DFT results

1. TiWPt₂Si₄ (No. 123): r2SCAN-L electronic density of states near the Fermi level (within about 0.4 eV) 0.480 states/eV per atom
2. MgHg2STe2 (Cm), Cl substituting for Te (next to 3 Hg and 1 Mg), 1 in 12: r2SCAN+SOC (remark: doubtful: it includes the strain energy of another functional's geometry) substitution energy -0.49 eV
3. AlPO4 (Cmcm), neutral O vacancy (3-fold site), 48-atom cell, from the pure elements: GGA-PBEsol defect formation enthalpy ΔHf 5.46 eV
4. D022 TaAl₃, Mn atom occupying a Ta lattice site (MnTa), 20% Mn: r2SCAN+rVV10 electronic density of states near the Fermi level (within about 0.4 eV) 0.184 states/eV per atom, spin polarization near the Fermi level -11.88 %, total magnetic moment per cell 2.376 μB, max. atomic spin moment ms 2.940 μB
5. CaAg₅F₈ (No. 82): r²SCAN electronic density of states near the Fermi level (within about 0.4 eV) 0.452 states/eV per atom
6. VTa₂NbC₄ (No. 166), (112̄0) surface plane, 7.7 Å film: PET-MAD-S 1.6 (machine-learned potential) γ_surf 3.54 J/m^2
7. MgLaSn (No. 189), Zr atom occupying a La lattice site (ZrLa), 1 in 9: GGA-PBEsol electronic density of states near the Fermi level (within about 0.4 eV) 0.772 states/eV per atom
8. TiBr₂ (No. 8): rev-vdW-DF2 (remark: doubtful: it relaxed to a cell whose proportions differ from the given one's by over 8%) me* 1.06 m₀
9. Ta₃WRu₂ (No. 123), neutral Ru monovacancy (VRu), 24-atom cell: r²SCAN mean radial displacement of the defect's first coordination shell (positive outward) -0.032 Å, largest displacement of a host atom 0.057 Å
10. Pt₅Cu (No. 12), (110) surface plane, 5.3 Å film: r²SCAN ⟨dNN⟩ 2.601 Å, slab thickness between the outermost nuclei 4.182 Å, closest atom–atom distance 2.590 Å
11. Pd₅Ag₄ (No. 139), (100) surface plane, 12.6 Å film: PET-MAD-S 1.6 (machine-learned potential) γ_surf 1.52 J/m^2
12. BeZn2SeTe2 (P3m1), (11-20) surface, 6.1 Å film: HSE calculated Eg 2.52 eV
13. hcp Au, (112̄0) surface plane, 4.3 Å film: GGA-PBEsol γ_surf 1.24 J/m^2; vs measured: Au (fcc, Fm-3m): mean surface energy = 1.4 J/m² (solid surface tension)
14. Co₂AsO₄Cl (No. 11), Mo atom occupying an As lattice site (MoAs), 1 in 4: LDA+U total magnetic moment per cell 23 μB, max. atomic spin moment ms 2.695 μB
15. Co₂AgCu (No. 166), (112̄0) surface plane, 6.5 Å film: GGA-PBEsol net magnetic moment μ 0.86 μB per atom
16. ZnInAsTe (No. 160), (112̄0) surface plane, 8.6 Å film: HSEsol+SOC calculated Eg 1.65 eV